Relaxed structures from a DFT study of an O vacancy holding one H in amorphous In-Ti oxide (In:Ti = 5:1)

They can include metastable forms and reference structures, such as a clean host or a free molecule. Learned potentials proposed many of the starting structures, and made any amorphous part.

A periodic cell (HIn50O94Ti10, charge +1), relaxed in r2SCAN:
155
Lattice="12.5482 0 0 0 12.5482 0 0 0 12.5482" pbc="T T T"
Ti 9.503 0.992 0.047
O 1.604 1.232 0.037
O 7.364 1.398 0.217
In 1.556 8.406 0.229
In 8.305 8.938 0.242
In 2.712 11.988 0.236
O 11.002 5.094 0.332
Ti 0.423 5.287 0.337
H 7.219 10.44 0.333
O 11.406 1.429 0.371
O 9.023 6.947 0.456
O 11.949 7.735 0.465
Ti 5.162 9.275 0.518
O 1.896 6.301 0.571
O 11.815 10.942 0.572
In 5.869 0.019 0.732
O 3.782 8.141 0.83
O 9.438 2.964 0.921
O 4.046 0.945 1.093
In 7.136 5.856 1.103
O 4.604 10.865 1.109
O 6.511 8.1 1.351
O 4.982 5.744 1.478
O 9.32 0.243 1.723
O 3.251 3.437 1.897
In 11.381 9.376 1.87
In 12.177 12.496 1.915
In 11.267 3.097 1.956
In 10.222 6.23 2.01
In 7.904 2.118 2.133
O 0.243 4.522 2.118
O 9.248 9.584 2.055
O 1.7 12.075 2.142
O 1.035 8.976 2.232
O 7.002 4.002 2.422
O 6.768 0.262 2.689
In 3.898 7.249 2.788
In 8.295 11.253 2.83
In 4.99 4.005 2.859
O 8.207 6.319 2.949
In 3.219 1.133 2.976
O 11.493 1.439 3.241
O 2.136 6.355 3.313
O 11.064 7.689 3.255
In 2.179 10.423 3.304
In 1.925 4.276 3.447
O 10.257 4.503 3.37
In 7.053 7.995 3.538
O 3.846 9.209 3.471
O 11.768 10.918 3.503
O 1.669 2.204 3.732
O 6.774 10.038 3.7
In 0.626 7.593 3.857
O 4.991 2.095 4.014
O 3.559 11.948 4.138
O 8.361 2.325 4.237
In 8.211 4.654 4.323
O 5.334 6.926 4.302
O 3.875 4.557 4.564
In 6.705 0.97 4.731
In 5.042 10.499 4.661
In 10.088 1.085 4.758
O 8.605 12.096 4.758
O 1.104 9.393 4.952
In 11.348 4.615 5.223
In 10.151 7.63 5.229
O 8.082 7.948 5.316
Ti 12.312 10.871 5.285
O 1.003 12.248 5.271
O 0.89 4.151 5.422
O 12.181 6.589 5.411
In 0.703 1.904 5.511
O 6.628 4.768 5.631
O 11.126 2.581 5.811
In 4.428 2.949 5.91
O 9.637 5.658 5.913
Ti 4.532 6.105 5.884
O 10.851 9.45 5.971
O 5.635 12.215 5.991
O 2.813 6.821 6.051
O 10.984 12.115 6.073
In 2.978 12.1 6.216
O 3.739 10.182 6.267
O 2.802 1.724 6.448
In 9.236 10.922 6.503
O 6.299 2.115 6.684
In 2.272 8.841 6.751
In 1.135 5.711 6.874
O 4.461 4.584 7.209
O 5.141 7.21 7.171
In 7.048 7.916 7.171
O 0.433 10.546 7.263
In 7.129 4.029 7.505
O 8.462 9.337 7.527
O 8.003 12.34 7.513
O 0.399 1.611 7.609
Ti 6.359 0.435 7.671
O 0.712 7.65 7.69
O 11.89 4.759 7.926
In 10.99 2.763 8.043
O 9.132 3.743 7.971
In 11.694 9.057 8.051
In 11.976 12.235 8.123
In 9.865 5.712 8.213
O 2.301 12.235 8.245
Ti 2.275 1.494 8.4
O 7.681 6.232 8.367
O 10.375 0.906 8.563
O 5.234 11.872 8.749
O 4.046 2.026 8.793
O 2.121 5.372 8.797
O 2.803 9.105 8.813
O 6.072 9.176 8.788
O 10.416 7.627 8.933
O 10.512 10.659 8.894
In 4.209 4.337 9.287
O 6.782 1.262 9.382
O 6.37 4.113 9.443
In 8.911 9.15 9.518
In 8.747 0.3 9.613
In 4.482 8.094 9.576
In 1.312 7.44 9.683
O 1.597 2.43 9.816
In 0.615 4.348 9.865
In 1.902 10.769 9.863
Ti 6.072 10.642 9.951
O 7.83 10.91 10.033
O 0.207 9.293 10.051
Ti 4.706 0.699 10.191
O 0.155 12.171 10.191
O 11.489 3.087 10.25
Ti 7.24 6.058 10.259
O 9.438 5.57 10.367
O 5.305 6.34 10.365
O 7.678 7.733 10.743
O 3.155 12.457 10.667
O 0.022 6.16 10.846
O 8.926 2.138 10.943
In 6.88 2.767 11.037
O 2.88 7.546 10.978
In 11.364 10.712 11.076
In 0.142 1.539 11.184
O 3.54 4.338 11.241
O 5.247 9.387 11.257
O 5.725 12.028 11.256
O 4.923 2.063 11.402
In 10.663 7.08 11.367
O 9.94 9.13 11.399
O 9.814 12.239 11.398
In 9.899 3.9 11.481
O 7.276 4.828 11.824
O 2.053 10.237 11.929
O 0.955 3.835 12.047
In 3.855 6.124 12.197
In 3.058 2.711 12.459

A periodic cell (HIn50O94Ti10, charge +1), relaxed in HSE06:
155
Lattice="12.5482 0 0 0 12.5482 0 0 0 12.5482" pbc="T T T"
Ti 9.508 1.006 0.042
O 7.36 1.429 0.214
In 8.326 8.931 0.244
In 2.71 11.988 0.236
O 11.015 5.13 0.337
Ti 0.433 5.274 0.336
In 1.563 8.406 0.253
H 7.239 10.408 0.305
O 11.416 1.414 0.371
O 9.026 6.95 0.486
O 11.976 7.775 0.462
Ti 5.183 9.277 0.545
O 1.892 6.293 0.578
O 11.801 10.937 0.577
In 5.864 0.054 0.709
O 3.792 8.157 0.843
O 9.464 2.968 0.922
O 4.033 0.928 1.11
In 7.118 5.863 1.107
O 4.662 10.867 1.118
O 6.519 8.101 1.369
O 4.976 5.738 1.457
O 9.295 0.25 1.69
O 3.26 3.437 1.888
In 11.384 9.369 1.875
In 12.172 12.471 1.92
In 11.273 3.075 1.965
In 10.199 6.211 2.038
O 9.262 9.613 2.038
In 7.911 2.126 2.118
O 0.258 4.474 2.09
O 1.697 12.064 2.139
O 1.039 8.97 2.254
O 6.991 3.993 2.421
O 6.769 0.269 2.669
In 3.876 7.26 2.784
In 8.267 11.248 2.809
In 4.986 4.01 2.853
In 3.221 1.123 2.991
O 8.188 6.306 2.959
O 11.483 1.416 3.229
O 2.123 6.356 3.325
O 11.063 7.672 3.254
In 2.168 10.419 3.317
In 1.926 4.274 3.439
O 10.267 4.494 3.373
O 3.832 9.212 3.507
O 11.781 10.896 3.512
In 7.029 7.979 3.571
O 6.758 10.024 3.713
O 1.692 2.209 3.754
In 0.624 7.604 3.877
O 4.988 2.086 4.013
O 8.364 2.317 4.219
O 5.325 6.859 4.236
O 3.529 11.953 4.174
In 8.206 4.649 4.326
O 3.872 4.526 4.553
In 6.708 0.98 4.704
In 5.031 10.525 4.674
O 8.616 12.094 4.718
In 10.089 1.08 4.75
O 1.11 9.398 4.98
In 11.341 4.618 5.233
In 10.157 7.626 5.232
O 8.099 7.96 5.326
Ti 12.284 10.86 5.295
O 0.946 12.262 5.257
O 0.873 4.16 5.414
O 12.179 6.592 5.417
In 0.693 1.919 5.51
O 6.64 4.745 5.639
O 11.118 2.579 5.803
In 4.413 2.924 5.902
O 9.635 5.656 5.894
Ti 4.553 6.068 5.862
O 10.838 9.453 5.964
O 5.732 12.19 5.968
O 2.834 6.791 6.069
O 10.954 12.106 6.067
In 2.848 12.063 6.224
O 3.721 10.208 6.278
O 2.794 1.702 6.457
In 9.202 10.928 6.453
O 6.279 2.106 6.684
In 2.342 8.79 6.755
In 1.132 5.711 6.874
O 5.211 7.217 7.017
O 4.455 4.564 7.197
In 7.079 7.931 7.197
O 0.405 10.586 7.249
In 7.11 4.024 7.519
O 8.397 9.424 7.541
O 8.036 12.38 7.502
Ti 6.387 0.425 7.641
O 0.386 1.594 7.592
O 0.747 7.659 7.689
O 11.871 4.748 7.919
In 10.97 2.767 8.038
O 9.117 3.759 7.97
In 11.724 9.069 8.038
In 11.946 12.235 8.137
In 9.852 5.715 8.219
O 2.29 12.244 8.274
Ti 2.246 1.491 8.387
O 7.669 6.242 8.391
O 10.376 0.922 8.589
O 5.283 11.881 8.746
O 4.009 2.02 8.817
O 2.097 5.346 8.791
O 10.389 7.653 8.8
O 2.811 9.101 8.833
O 6.027 9.164 8.817
O 10.546 10.643 8.932
In 4.166 4.253 9.264
O 6.791 1.28 9.363
O 6.324 4.13 9.443
In 8.957 9.157 9.502
In 8.735 0.324 9.619
In 1.308 7.446 9.688
In 4.466 8.149 9.707
O 1.562 2.429 9.781
In 0.587 4.353 9.857
Ti 6.104 10.644 9.947
In 1.896 10.766 9.882
O 0.222 9.298 10.037
O 7.846 10.905 10.01
Ti 4.723 0.679 10.184
O 0.15 12.171 10.2
O 11.483 3.09 10.261
Ti 7.221 6.096 10.276
O 9.488 5.598 10.377
O 5.336 6.405 10.449
O 7.716 7.744 10.732
O 3.209 12.404 10.678
O 0.021 6.172 10.839
O 8.918 2.168 10.955
In 6.874 2.784 11.021
O 2.856 7.534 11.004
In 11.362 10.714 11.08
In 0.141 1.541 11.18
O 3.567 4.324 11.233
O 5.768 12.039 11.239
O 5.274 9.426 11.294
O 4.934 2.038 11.398
In 10.674 7.07 11.427
O 9.961 9.108 11.389
O 9.805 12.262 11.395
In 9.905 3.919 11.484
O 7.296 4.853 11.817
O 2.048 10.236 11.947
O 0.962 3.854 12.025
In 3.845 6.103 12.202
O 1.635 1.237 12.537
In 3.081 2.706 12.459

A periodic cell (HIn50O94Ti10, net moment 1 μB), relaxed in r2SCAN:
155
Lattice="12.5482 0 0 0 12.5482 0 0 0 12.5482" pbc="T T T"
O 7.426 1.274 0.142
In 8.285 8.799 0.1
In 2.569 11.972 0.183
Ti 0.444 5.261 0.349
In 1.49 8.389 0.34
O 11.465 1.499 0.356
O 11.016 5.18 0.354
O 8.978 6.865 0.456
Ti 4.981 9.322 0.458
O 1.885 6.317 0.56
O 11.896 7.767 0.602
O 11.826 10.89 0.583
In 5.678 0.188 0.737
O 3.702 8.11 0.863
H 7.229 11.211 0.899
O 9.454 3.055 1.005
O 4.474 10.956 1.016
O 3.862 1.046 1.11
In 7.211 5.639 1.052
O 6.456 8.443 1.27
O 5.111 5.811 1.462
O 3.207 3.673 1.749
O 9.395 0.364 1.756
In 12.094 12.498 1.901
In 11.273 3.123 2.018
In 11.311 9.414 1.973
O 9.173 9.56 1.957
In 7.961 2.054 2.13
O 0.248 4.532 2.123
In 10.224 6.277 2.083
O 1.644 12.095 2.13
O 0.986 9.009 2.301
O 6.974 3.902 2.355
O 6.698 0.37 2.693
In 8.236 11.303 2.7
In 4.962 3.961 2.769
In 3.912 7.28 2.841
O 8.135 6.274 2.891
In 3.18 1.058 3.036
O 11.568 1.474 3.305
O 2.11 6.418 3.304
In 2.158 10.448 3.334
In 1.944 4.33 3.424
O 10.277 4.533 3.393
O 10.995 7.729 3.366
O 3.865 9.262 3.423
In 7.12 8.036 3.464
O 11.739 10.973 3.518
O 1.702 2.254 3.677
O 6.862 10.051 3.789
In 0.564 7.604 3.9
O 4.944 2.098 3.968
O 3.579 11.904 4.134
O 8.351 2.368 4.26
In 8.205 4.662 4.345
O 5.364 7.023 4.343
O 3.906 4.602 4.49
O 8.651 12.102 4.635
In 6.711 0.972 4.748
In 5.088 10.476 4.668
In 10.068 1.103 4.757
O 1.1 9.387 4.973
O 1.083 12.214 5.231
In 11.349 4.568 5.276
O 8.098 7.774 5.277
Ti 12.325 10.896 5.297
In 0.679 1.854 5.41
O 0.901 4.134 5.379
O 12.162 6.562 5.462
In 10.166 7.609 5.514
O 6.576 4.769 5.626
In 4.445 2.963 5.846
O 11.088 2.551 5.873
O 9.587 5.524 5.898
Ti 4.556 6.077 5.867
O 10.863 9.549 5.912
O 2.837 6.802 6.021
O 5.599 12.232 5.977
O 11.027 12.183 6.13
O 3.78 10.143 6.262
In 3.139 12.111 6.257
O 2.86 1.714 6.396
In 9.236 10.993 6.456
O 6.293 2.133 6.656
In 2.307 8.822 6.739
In 1.168 5.665 6.86
In 7.037 7.852 7.076
O 4.377 4.545 7.177
O 8.163 0.066 7.279
O 5.141 7.078 7.251
O 0.508 10.542 7.253
O 8.178 9.529 7.379
O 0.449 1.559 7.467
In 7.139 3.996 7.484
Ti 6.532 0.482 7.695
O 0.781 7.603 7.681
O 11.898 4.689 7.856
O 10.194 7.659 7.996
In 11.793 9.029 7.99
In 10.97 2.67 8.142
O 9.115 3.652 8.064
In 9.898 5.607 8.153
In 12.004 12.17 8.162
Ti 2.211 1.503 8.298
O 7.661 6.16 8.303
O 2.363 12.257 8.264
O 5.95 9.093 8.654
O 5.242 11.866 8.657
O 2.129 5.334 8.791
O 2.851 9.05 8.812
O 10.56 10.556 8.816
O 3.962 2.05 8.888
O 11.009 0.993 9.275
O 6.6 1.296 9.342
In 4.193 4.225 9.256
In 8.968 9.094 9.269
O 6.354 4.088 9.418
In 4.519 7.916 9.55
O 1.472 2.404 9.712
In 1.386 7.404 9.685
Ti 5.919 10.53 9.749
O 7.719 10.71 9.82
In 0.619 4.362 9.877
In 2.009 10.69 9.863
O 0.182 9.128 10.023
Ti 4.757 0.718 10.119
Ti 7.295 6.043 10.182
O 0.309 11.921 10.222
O 11.446 3.339 10.342
O 9.577 5.757 10.28
O 5.456 6.309 10.53
O 7.732 7.75 10.549
O 3.37 12.221 10.704
In 12.477 1.44 10.917
In 6.97 2.664 10.933
O 0.074 6.194 10.885
O 2.995 7.396 10.916
O 9.043 2.221 11.056
In 11.42 10.613 11.054
O 3.608 4.278 11.229
O 10.008 9.012 11.182
O 5.186 9.389 11.186
O 5.925 11.994 11.237
O 4.987 1.953 11.47
In 9.82 4.073 11.514
In 10.761 7.062 11.499
O 9.876 12.165 11.585
O 7.529 4.718 11.732
In 7.936 11.545 11.694
O 2.048 10.117 11.94
O 1.033 3.858 12.051
In 3.868 6.047 12.248
O 1.515 1.171 12.298
In 2.943 2.684 12.413
Ti 9.637 1.173 12.528

A periodic cell (HIn50O94Ti10, net moment 1 μB), relaxed in HSE06:
155
Lattice="12.5482 0 0 0 12.5482 0 0 0 12.5482" pbc="T T T"
O 7.436 1.27 0.124
In 8.278 8.793 0.133
In 2.589 11.99 0.182
O 11.471 1.468 0.345
Ti 0.42 5.258 0.349
O 11.009 5.199 0.353
In 1.456 8.425 0.361
O 8.963 6.863 0.463
Ti 4.968 9.339 0.501
O 1.809 6.357 0.643
O 11.878 7.814 0.586
O 11.81 10.883 0.592
In 5.668 0.224 0.695
O 3.671 8.161 0.929
H 7.209 11.194 0.899
O 9.468 3.047 0.997
In 7.199 5.616 1.028
O 4.485 10.981 1.027
O 3.864 1.071 1.149
O 6.437 8.486 1.289
O 5.119 5.821 1.407
O 9.365 0.361 1.728
O 3.224 3.766 1.706
In 12.11 12.477 1.899
In 11.262 3.103 2.021
In 11.288 9.414 1.977
O 9.167 9.582 1.964
In 7.959 2.052 2.103
O 0.247 4.484 2.094
In 10.192 6.278 2.084
O 1.657 12.082 2.13
O 6.954 3.888 2.328
O 0.974 9.015 2.327
O 6.69 0.388 2.666
In 8.185 11.295 2.7
In 4.96 3.985 2.78
O 8.113 6.267 2.877
In 3.866 7.326 2.868
In 3.198 1.041 3.075
O 11.556 1.451 3.269
O 2.094 6.424 3.347
In 2.149 10.446 3.349
In 1.942 4.335 3.406
O 10.283 4.54 3.379
O 10.999 7.714 3.352
In 7.075 8.021 3.483
O 3.841 9.276 3.543
O 11.73 10.955 3.527
O 1.734 2.266 3.689
O 6.804 10.039 3.793
In 0.558 7.627 3.92
O 4.943 2.102 3.978
O 8.372 2.361 4.226
O 5.366 6.902 4.216
O 3.527 11.92 4.22
In 8.217 4.659 4.316
O 3.89 4.553 4.493
O 8.664 12.101 4.609
In 6.718 1 4.712
In 10.082 1.094 4.739
In 5.073 10.532 4.754
O 1.095 9.407 5.006
O 0.977 12.255 5.205
In 11.346 4.585 5.263
O 8.129 7.828 5.258
Ti 12.264 10.874 5.303
In 0.681 1.905 5.413
O 0.887 4.163 5.363
O 12.159 6.581 5.468
In 10.178 7.615 5.491
O 6.609 4.72 5.599
O 11.108 2.557 5.829
Ti 4.585 6.033 5.831
In 4.443 2.936 5.871
O 9.599 5.544 5.867
O 10.853 9.554 5.911
O 2.858 6.767 6.049
O 5.784 12.181 5.95
O 10.981 12.168 6.132
O 3.726 10.204 6.33
In 2.832 12.049 6.274
O 2.864 1.69 6.419
In 9.187 10.996 6.413
O 6.302 2.107 6.645
In 2.384 8.753 6.752
In 1.162 5.679 6.867
O 5.233 7.171 6.979
In 7.114 7.855 7.086
O 4.429 4.556 7.177
O 0.478 10.599 7.245
O 8.199 0.056 7.336
In 7.196 3.948 7.442
O 8.194 9.544 7.411
O 0.46 1.581 7.456
Ti 6.557 0.442 7.663
O 0.807 7.63 7.685
O 11.909 4.7 7.851
O 9.176 3.656 7.994
O 10.22 7.672 8.008
In 11.823 9.042 8.004
In 11.02 2.686 8.12
In 9.917 5.618 8.14
In 11.965 12.176 8.175
Ti 2.222 1.537 8.319
O 7.708 6.137 8.251
O 2.326 12.295 8.32
O 5.912 9.072 8.691
O 5.277 11.843 8.656
O 2.112 5.37 8.803
O 3.949 2.074 8.934
O 2.841 9.03 8.869
O 10.595 10.533 8.875
O 11.031 1.03 9.266
O 6.573 1.27 9.318
In 4.304 4.331 9.279
In 8.993 9.086 9.285
O 6.455 4.019 9.379
O 1.447 2.418 9.7
In 1.405 7.404 9.705
In 4.497 7.988 9.711
Ti 5.941 10.524 9.751
In 0.631 4.377 9.887
In 1.994 10.705 9.893
O 7.726 10.662 9.854
O 0.207 9.127 10.034
Ti 4.772 0.715 10.094
Ti 7.276 6.007 10.113
O 5.399 6.202 10.154
O 0.285 11.918 10.245
O 9.606 5.745 10.265
O 11.475 3.349 10.363
O 7.682 7.675 10.534
O 3.405 12.197 10.706
In 12.485 1.439 10.914
In 6.998 2.621 10.904
O 0.079 6.206 10.901
O 2.981 7.355 11.012
O 9.06 2.226 11.069
In 11.409 10.599 11.063
O 3.675 4.26 11.245
O 9.992 8.987 11.185
O 5.201 9.396 11.236
O 5.942 11.979 11.227
O 5.014 1.904 11.48
In 9.833 4.071 11.496
In 10.755 7.055 11.504
O 9.857 12.162 11.586
O 7.496 4.739 11.696
In 7.934 11.524 11.714
O 1.088 3.913 12.046
O 2.044 10.135 11.963
O 1.548 1.185 12.272
In 2.973 2.678 12.414
In 3.722 5.96 12.371
Ti 9.645 1.157 12.533

A periodic cell (HIn50O94Ti10, charge -1), relaxed in r2SCAN:
155
Lattice="12.5482 0 0 0 12.5482 0 0 0 12.5482" pbc="T T T"
In 3.128 2.71 0.019
Ti 9.54 1.087 0.085
O 1.655 1.223 0.055
In 1.589 8.417 0.184
In 8.343 9.052 0.175
O 7.387 1.54 0.3
Ti 0.46 5.217 0.292
O 11.058 5.198 0.295
O 12.029 8.002 0.265
In 2.788 11.987 0.252
O 11.456 1.487 0.395
Ti 5.084 9.275 0.419
O 1.878 6.289 0.505
O 9.107 7.055 0.452
H 7.463 10.764 0.455
O 11.863 11.035 0.601
In 5.947 0.04 0.729
O 9.479 3.041 0.928
O 3.737 8.167 0.862
O 6.519 8.213 0.938
O 4.108 0.966 1.122
In 7.108 6.035 1.127
O 4.642 10.893 1.092
O 4.997 5.8 1.405
O 9.416 0.353 1.737
In 11.494 9.399 1.841
In 11.3 3.079 2.007
O 3.34 3.473 1.971
O 0.357 4.402 2.007
In 10.191 6.199 2.03
O 9.314 9.64 2.042
In 12.311 12.538 1.956
In 7.887 2.386 2.208
O 1.158 8.978 2.215
O 1.812 12.04 2.168
O 6.973 4.23 2.583
O 6.795 0.36 2.65
In 8.317 11.404 2.686
In 4.036 7.207 2.806
O 8.192 6.613 2.907
In 3.35 1.102 3.05
In 4.956 4.171 3.073
O 11.307 7.64 3.065
O 2.232 6.274 3.228
O 11.582 1.429 3.312
O 10.379 4.523 3.279
In 2.318 10.365 3.3
In 1.891 4.203 3.477
O 6.824 10.111 3.503
O 11.844 10.903 3.495
O 3.94 9.082 3.606
O 1.699 2.107 3.696
In 0.77 7.53 3.812
In 8.186 8.609 3.831
O 5.058 2.086 4.071
O 8.377 2.174 4.236
O 5.177 6.125 4.194
O 3.683 11.857 4.17
In 7.471 5.688 4.628
In 6.762 0.909 4.706
In 10.073 1.032 4.743
In 5.192 10.372 4.711
O 8.676 11.958 4.736
O 3.612 4.285 4.795
O 1.187 9.357 4.945
In 10.372 7.723 5.144
In 11.123 4.6 5.219
O 1.062 12.223 5.231
O 12.168 6.554 5.348
O 6.966 7.675 5.284
Ti 12.369 10.84 5.268
In 0.641 1.866 5.439
O 0.714 4.099 5.36
O 11.041 2.562 5.835
O 9.489 5.836 5.923
In 4.439 2.788 6.008
O 6.321 4.714 5.987
Ti 4.392 5.851 6.031
O 2.715 6.736 5.97
O 11.045 9.501 6.038
O 5.782 12.122 5.993
O 11.057 12.128 6.049
In 2.94 11.968 6.223
O 3.834 10.106 6.307
O 2.798 1.582 6.431
In 9.332 10.879 6.543
O 6.336 2.044 6.73
In 2.344 8.742 6.726
In 1.05 5.654 6.831
O 4.126 4.421 7.3
In 6.817 7.875 7.289
O 8.482 9.151 7.34
O 0.548 10.601 7.294
O 4.873 7.03 7.411
O 8.083 12.288 7.539
O 0.408 1.597 7.556
Ti 6.43 0.358 7.662
In 7.163 3.856 7.659
O 0.714 7.63 7.656
O 11.827 4.776 7.888
In 10.99 2.765 8.033
O 9.156 3.781 8.004
In 11.785 9.095 8.063
In 11.982 12.245 8.103
In 9.816 5.792 8.193
Ti 2.269 1.463 8.348
O 2.36 12.216 8.288
O 7.635 6.234 8.428
O 10.389 0.918 8.584
O 6.024 9.192 8.743
O 10.464 10.679 8.724
O 5.257 11.871 8.746
O 4.058 1.99 8.782
O 2.045 5.399 8.796
O 2.778 9.087 8.794
O 10.475 7.66 8.942
In 4.132 4.194 9.348
O 6.834 1.282 9.365
In 8.936 9.152 9.391
O 6.296 4.112 9.518
In 4.45 8.027 9.506
In 8.767 0.311 9.651
O 1.597 2.438 9.741
In 1.301 7.418 9.66
In 0.574 4.353 9.831
Ti 6.071 10.644 9.947
In 1.917 10.767 9.853
O 0.212 9.337 10.034
O 7.844 10.875 9.997
Ti 4.74 0.713 10.187
O 11.478 3.092 10.241
O 0.15 12.197 10.192
Ti 7.26 6.126 10.321
O 9.452 5.625 10.358
O 5.376 6.426 10.521
O 7.738 7.82 10.693
O 3.224 12.451 10.694
O 0.014 6.161 10.818
O 2.881 7.538 10.949
O 8.937 2.198 10.955
In 6.9 2.813 11.109
In 11.398 10.754 11.129
In 0.195 1.585 11.203
O 5.139 9.459 11.155
O 5.82 12.064 11.24
O 3.548 4.325 11.293
O 9.938 9.232 11.314
O 4.941 2.078 11.397
In 10.692 7.154 11.354
O 9.829 12.296 11.428
In 9.911 3.973 11.491
O 7.354 4.886 11.882
O 2.089 10.264 11.907
O 0.973 3.772 11.964
In 3.873 6.145 12.19

A periodic cell (HIn50O94Ti10, charge -1), relaxed in HSE06:
155
Lattice="12.5482 0 0 0 12.5482 0 0 0 12.5482" pbc="T T T"
In 3.174 2.717 0.032
Ti 9.55 1.088 0.072
In 1.598 8.424 0.198
In 8.34 9.015 0.175
O 7.41 1.525 0.277
Ti 0.47 5.212 0.29
O 11.075 5.201 0.306
O 12.05 8 0.264
In 2.789 11.995 0.253
O 11.477 1.466 0.384
Ti 5.096 9.274 0.427
H 7.479 10.718 0.429
O 1.875 6.293 0.498
O 9.099 7.028 0.492
O 11.823 11.009 0.592
In 5.937 0.068 0.704
O 9.512 3.021 0.927
O 3.74 8.186 0.865
O 6.512 8.2 0.949
O 4.102 0.96 1.145
In 7.08 6.006 1.144
O 4.672 10.9 1.064
O 4.967 5.828 1.427
O 9.413 0.319 1.688
In 11.477 9.374 1.826
In 11.327 3.059 2.002
O 3.355 3.474 1.983
O 0.389 4.362 1.98
O 9.3 9.623 2.045
In 12.266 12.489 1.957
In 10.169 6.171 2.054
In 7.896 2.37 2.175
O 1.146 8.982 2.222
O 1.782 12.039 2.152
O 6.916 4.162 2.442
O 6.797 0.353 2.62
In 8.3 11.392 2.654
In 4.029 7.216 2.829
O 8.153 6.557 2.944
O 11.307 7.62 3.046
In 3.335 1.107 3.061
In 4.967 4.18 3.086
O 11.564 1.402 3.287
O 10.431 4.509 3.279
O 2.221 6.29 3.253
In 2.29 10.372 3.3
In 1.902 4.214 3.479
O 6.821 10.113 3.522
O 11.835 10.871 3.509
O 3.926 9.105 3.591
O 1.711 2.127 3.731
In 0.754 7.545 3.811
In 8.175 8.6 3.808
O 5.045 2.072 4.079
O 8.376 2.147 4.198
O 5.177 6.139 4.229
O 3.635 11.868 4.186
In 6.753 0.913 4.667
In 10.074 1.032 4.732
In 7.489 5.777 4.747
In 5.165 10.402 4.694
O 8.693 11.954 4.687
O 3.63 4.281 4.793
O 1.181 9.365 4.956
In 10.367 7.742 5.131
In 11.126 4.613 5.226
O 1.003 12.24 5.221
O 12.158 6.573 5.346
O 6.971 7.736 5.329
Ti 12.342 10.838 5.28
O 0.709 4.119 5.363
In 0.634 1.889 5.45
O 11.04 2.566 5.822
O 9.495 5.85 5.925
In 4.417 2.771 6.002
O 6.341 4.715 6.013
O 2.729 6.718 6.004
O 5.846 12.103 5.961
Ti 4.402 5.84 6.06
O 11.03 9.505 6.058
O 11.017 12.113 6.053
In 2.836 11.94 6.23
O 3.803 10.127 6.288
O 2.795 1.56 6.449
In 9.287 10.872 6.468
O 6.313 2.025 6.722
In 2.373 8.717 6.727
In 1.033 5.671 6.835
O 4.133 4.397 7.308
In 6.82 7.911 7.33
O 0.52 10.634 7.273
O 4.894 7.018 7.399
O 8.472 9.207 7.376
O 0.399 1.582 7.548
O 8.1 12.287 7.522
Ti 6.451 0.336 7.631
In 7.146 3.802 7.673
O 0.729 7.649 7.657
O 11.8 4.773 7.872
In 10.969 2.773 8.024
O 9.141 3.798 7.988
In 11.801 9.107 8.069
In 11.956 12.248 8.117
In 9.801 5.8 8.209
Ti 2.25 1.453 8.344
O 2.347 12.217 8.309
O 7.643 6.277 8.463
O 10.377 0.932 8.577
O 5.302 11.88 8.745
O 4.035 1.971 8.809
O 2.01 5.398 8.786
O 2.79 9.09 8.792
O 5.995 9.206 8.755
O 10.532 10.671 8.844
O 10.477 7.67 8.903
O 6.858 1.296 9.325
In 4.127 4.141 9.35
In 8.976 9.159 9.408
O 6.28 4.109 9.512
In 4.449 8.048 9.54
In 8.76 0.327 9.646
O 1.582 2.445 9.708
In 1.3 7.417 9.662
In 0.558 4.359 9.823
In 1.922 10.761 9.871
O 0.243 9.334 10.029
Ti 6.098 10.649 9.957
O 7.855 10.87 9.978
Ti 4.759 0.701 10.178
O 11.484 3.09 10.235
O 0.159 12.207 10.199
Ti 7.256 6.159 10.338
O 9.478 5.636 10.379
O 5.398 6.468 10.547
O 7.759 7.833 10.71
O 3.283 12.409 10.698
O 0.01 6.168 10.809
O 2.881 7.533 10.946
O 8.939 2.231 10.957
In 6.91 2.829 11.106
In 11.382 10.759 11.099
In 0.214 1.591 11.2
O 5.171 9.474 11.172
O 5.863 12.077 11.222
O 3.589 4.325 11.3
O 9.955 9.204 11.336
O 4.969 2.057 11.397
In 10.702 7.144 11.389
O 9.823 12.322 11.406
In 9.941 3.976 11.49
O 0.975 3.799 11.937
O 7.338 4.912 11.869
O 2.087 10.272 11.923
In 3.868 6.152 12.196
O 1.713 1.247 12.545
